Simulation summary

β1-Cu$_3$Al (Fm-3m), ε$_{biax}$ = +2.4% in the (001) plane by PET-OMat-S (machine-learned potential) => strain energy E$_s$ 2.314 meV atom⁻¹, ⟨σ$_∥$⟩ (tension positive) 1.467 GPa
trigonal ZnSiN$_2$ (zinc silicon nitride) (P3m1), ε$_{biax}$ = -1% in the (0001) plane by PET-OMat-S (machine-learned potential) => strain energy E$_s$ 2.506 meV atom⁻¹, ⟨σ$_∥$⟩ (tension positive) -3.781 GPa
alpha-germanium(II) telluride, ε$_{biax}$ = -1% in the (0001) plane by rSCAN => strain energy E$_s$ 1.610 meV atom⁻¹, ⟨σ$_∥$⟩ (tension positive) -0.916 GPa
tetragonal GaBP$_2$ (P-4m2), under biaxial strain of +3% in the (001) plane, other dimensions fixed by PBEsol => strain energy E$_s$ 21.80 meV atom⁻¹, ⟨σ$_∥$⟩ (tension positive) 7.103 GPa
InAlP2 (P-4m2), -1.2% uniaxial strain along [100] by PBE => strain energy E$_s$ 1.106 meV atom⁻¹, uniaxial normal stress (compression negative) -1.254 GPa
rutile SnO2 (P42/mnm), -1.6% biaxial strain in the (001) plane by rigid-ion Morse (force field) => strain energy E$_s$ 7.989 meV atom⁻¹, ⟨σ$_∥$⟩ (tension positive) -6.850 GPa
FeAs2 (Pnnm), +3% uniaxial strain along [100], other dimensions held by PET-MAD-S 1.6 (machine-learned potential) => strain energy E$_s$ 12.58 meV atom⁻¹, uniaxial normal stress (compression negative) 8.859 GPa
B2AsSb (R3m), +4.5% biaxial strain in the (11-20) plane by PBEsol => strain energy E$_s$ 54.23 meV atom⁻¹, ⟨σ$_∥$⟩ (tension positive) 11.31 GPa
rhombohedral NaInSe$_2$ (R-3m), ε$_{biax}$ = +3.6% in the (0001) plane by PBE+rVV10L => strain energy E$_s$ 17.32 meV atom⁻¹, ⟨σ$_∥$⟩ (tension positive) 3.018 GPa
zinc-blende ZnS (F-43m), ε$_{biax}$ = +1% in the (001) plane by Stillinger-Weber (force field) => strain energy E$_s$ 1.008 meV atom⁻¹, ⟨σ$_∥$⟩ (tension positive) 0.810 GPa
Zn2SSe (P3m1), -1% biaxial strain in the (0001) plane by PBE+D3(BJ) => strain energy E$_s$ 2.183 meV atom⁻¹, ⟨σ$_∥$⟩ (tension positive) -1.439 GPa
Ca3NSb (Pm-3m), +0.8% uniaxial strain along [001] by PET-OMAD-S (machine-learned potential) => strain energy E$_s$ 0.533 meV atom⁻¹, uniaxial normal stress (compression negative) 0.959 GPa